Within r2SCAN+rVV10//rev-vdW-DF2, the reaction SiH2I2* → SiH2I* + I* on Si-terminated NiSi2(111) precovered with 15.6 Ni per nm² (1.15 nm² cell) (remark: the same calculation in rev-vdW-DF2 missed its lab check on clean surfaces' barriers; it binds differently on the clean surface) is found to have a difference in gas-referenced transition-state energy between the covered and clean surfaces (covered − clean) of -2.83 eV. adsorbed CH3CH2OH → adsorbed CH3CHOH + adsorbed H on Ru(0001) bearing 3.1 Me-amd ligands per nm² (1.59 nm² cell, Me-amd: N,N'-dimethylacetamidinate) was studied in r2SCAN+rVV10//rev-vdW-DF2 (remark: the same calculation in rev-vdW-DF2 missed its lab check on clean surfaces' barriers; it binds differently on the clean surface; the clean surface's cell may differ in width), where its difference in gas-referenced transition-state energy between the covered and clean surfaces (covered − clean) equals 0.80 eV. the reaction Ir(MeCp)(cod)* → Ir(cyclo[CCH2CH2CHCHCH2CH2CH])(MeCp)* + H* on Ir(211) precovered with 7.7 NH per nm² (1.82 nm² cell, cod: 1,5-cyclooctadiene) was studied in RPBE//rev-vdW-DF2 (remark: DFT didn't follow the whole path; it binds differently on the clean surface), where its difference in gas-referenced transition-state energy between the covered and clean surfaces (covered − clean) equals 5.01 eV. Within r2SCAN+rVV10//rev-vdW-DF2, the surface reaction HCO_ad → CH_ad + O_ad on Si-terminated Mo3Si(110) in the presence of 11.1 coadsorbed C per nm² (1.35 nm² cell) (remark: the same calculation in rev-vdW-DF2 missed its lab check on clean surfaces' barriers; the layer has a lower arrangement that the search missed; the surface itself rearranges; counts from the reactant's rearranged layer; may include a further rebuilding of the surface) is found to have a difference in gas-referenced transition-state energy between the covered and clean surfaces (covered − clean) of -0.29 eV. the reaction RuCl4* + H* → RuCl3* + HCl* on Al-terminated RuAl(100) precovered with 16.7 H per nm² (1.07 nm² cell) was studied in optB88-vdW//rev-vdW-DF2 (remark: the same calculation in rev-vdW-DF2 missed its lab check on clean surfaces' barriers; the barrier may be too high, as the path starts above the reactants' lowest state; the layer rearranges into a higher form than its reference, and a lower one may exist; only an estimate, as no saddle converged; the clean surface's value is doubtful; further bonds break past the saddle), where its difference in gas-referenced transition-state energy between the covered and clean surfaces (covered − clean) equals 1.19 eV. Within optB88-vdW//rev-vdW-DF2, RhCl(PF3)2* → Rh(PF3)2* + Cl* on Rh(111) precovered with 11.4 Al/nm² (1.57 nm² cell) (remark: the same calculation in rev-vdW-DF2 missed its lab check on clean surfaces' barriers; the surface itself rearranges; counts from the reactant's rearranged layer; the top may be too high, as its layer is in a higher form than the reactant's; the search may have missed a lower arrangement of the layer; the clean surface's value is doubtful) is found to have a difference in gas-referenced transition-state energy between the covered and clean surfaces (covered − clean) of -1.19 eV. Within RPBE//rev-vdW-DF2, SiH4* → SiH3* + H* on the Si-terminated tetragonal MoSi2(112) surface with 1.8 C6H6/nm² preadsorbed (1.65 nm² cell) (remark: the clean surface's cell may differ in width; it binds differently on the clean surface) is found to have a difference in gas-referenced transition-state energy between the covered and clean surfaces (covered − clean) of -0.02 eV. Within rev-vdW-DF2, bond scission in TaI5* yielding TaI4* + I* on Si-terminated TaSi2(10-12) after adsorption of an additional 11.8 Si atoms nm⁻² (1.53 nm² cell) (remark: this method missed its lab check on clean surfaces' barriers; the saddle has no imaginary mode on a rigid slab; the clean surface was searched harder than the layer; the clean surface's value is doubtful) is found to have a difference in gas-referenced transition-state energy between the covered and clean surfaces (covered − clean) of 0.57 eV. Within RPBE//rev-vdW-DF2, SiF4* dissociation to SiF3* + F* on the Ru/Si termination of CsCl-type RuSi(110), F-precovered at 12.3 nm⁻² (0.97 nm² cell) (remark: the layer has a lower arrangement that the search missed; the surface itself rearranges; counts from the reactant's rearranged layer; may include a further rebuilding of the surface; it binds differently on the clean surface) is found to have a difference in gas-referenced transition-state energy between the covered and clean surfaces (covered − clean) of 1.60 eV. Within RPBE//rev-vdW-DF2, the reaction Al(CH3)2Cl* → Al(CH3)2* + Cl* on Al-terminated θ-CuAl2(001) precovered with 3.8 (Cp) per nm² (1.83 nm² cell) (remark: the barrier may be far too high, as the path may not begin at the reactant's lowest pose; the surface itself rearranges; the layer rearranges into a higher form than its reference, and a lower one may exist; the search may have missed a lower arrangement of the layer; only an estimate, as no saddle converged; it binds differently on the clean surface; the clean surface's cell may differ in width) is found to have a difference in gas-referenced transition-state energy between the covered and clean surfaces (covered − clean) of 1.21 eV. Within r2SCAN+rVV10//rev-vdW-DF2, the reaction H2O* → OH* + H* on Mo(110) precovered with 8.9 Cl per nm² (1.12 nm² cell) (remark: the same calculation in rev-vdW-DF2 missed its lab check on clean surfaces' barriers; the barrier may be too high, as the path starts above the reactants' lowest state; the layer rearranges into a higher form than its reference, and a lower one may exist; it binds differently on the clean surface) is found to have a difference in gas-referenced transition-state energy between the covered and clean surfaces (covered − clean) of 1.14 eV. Within r2SCAN+rVV10//rev-vdW-DF2, SiHCl3* dissociating to SiCl3* + H* on Co/Si-terminated CoSi(100) at 0.6 iPr-dad/nm² (1.56 nm² cell, iPr-dad: 1,4-diisopropyl-1,4-diazabutadiene) (remark: the same calculation in rev-vdW-DF2 missed its lab check on clean surfaces' barriers; the energy of spin polarization is rev-vdW-DF2's; the slab's lower magnetic state isn't used; the clean surface's value is doubtful; the clean surface's cell may differ in width) is found to have a difference in gas-referenced transition-state energy between the covered and clean surfaces (covered − clean) of -0.40 eV.